formula; space group; system; method; remark; result
La2 Mo1 O6; I4₁/acd; F at the O position (FO), site 16e, (x, y, z) = (0.24, 0, 0.25), μ limit with the lowest defect E_form; r2SCAN with HSE06 band edges; further charges may be stable; energy of formation for net charge +1 with the electron chemical potential at the VBM -2.94 eV
diamond cubic Si; -; Ge–Si defect pair (Ge(Si)–Siᵢ); DFT-HSE06; shallow levels aren't counted; "upper limit of the stable charge-state range 2 e; most negative stable charge state -1 e"